First-principles data

PdSnS (Pca2_1) | r2SCAN meta-GGA | B0: 104 GPa
Ba3Cu2Ge4 (C2/m) | r2SCAN meta-GGA | B0: 50 GPa
ZnAu2(CN)8·8H2O (P-1) | r2SCAN+rVV10 | B0: 20 GPa
GeVO2 (C2/m) | r2SCAN+U | B0: 132 GPa